DFT results

bare NiAl(110), surface Ni atom (bonded to 6 Al and 4 Ni, and to Mo of the adsorbate; 0.3 Å below the adsorbate-free surface's top heavy atom) beside intact adsorbed MoCl5, coverage 1.08 per nm²; r²SCAN ΔSCF on r²SCAN+rVV10 geometries (remark: its lab check passed, but had no case like this; may be in another magnetic state); core-level Ni 2p3/2 binding energy (from the Fermi level, calibrated to one measured line): 852.15 eV; core-level Ni 2p3/2 binding-energy shift (relative to the substrate's own line): -0.73 eV; initial-state part of the Ni 2p3/2 shift (relative to the substrate's own line): 0.07 eV; final-state (screening) part of the Ni 2p3/2 shift (relative to the substrate's own line): -0.80 eV
clean NiSi(010) (Pnma setting, b the shortest axis), surface Ni atom (bonded to 4 Si, and to Cl of the adsorbate; 0.1 Å above the adsorbate-free surface's top heavy atom; one of 2 alike) beside intact adsorbed SiHCl3, surface coverage 0.89 nm⁻²; RPBE ΔSCF on r²SCAN+rVV10 geometries (remark: its lab check passed, but had no case like this; the thin slab distorts; the surface is metastable, as it has a lower form; its calibration, in a metal, may not carry over; at best metastable, as a reacted form is lower); core-level Ni 2p3/2 binding energy (from the Fermi level, calibrated to one measured line): 852.84 eV